Calculated properties

## In5Se (No. 12), (20-1) surface
r2SCAN meta-GGA results
remark: on the In side of (20−1), next to In
dissociation barrier of adsorbed CO2 (r2SCAN): 1.16 eV
CO2 dissociation barrier starting from the gas-phase molecule at the r2SCAN level: 1.05 eV
transition-state (TS) energy for CO2 splitting at the r2SCAN level: 1.05 eV